Simulation summary

Within RPBE//rev-vdW-DF2, MoOCl$_4$(ads) → MoCl$_4$(ads) + O(ads) on Mo(321) at a B precoverage of 16.2 nm⁻² (1.11 nm² surface supercell) (remark: the search may have missed a lower arrangement of the layer; the barrier may be far too high, as the top wasn't joined to the reactant; no saddle, as the path falls straight to the products) is found to have a barrier along the proposed path, relative to the gas-phase reactant of -1.14 eV.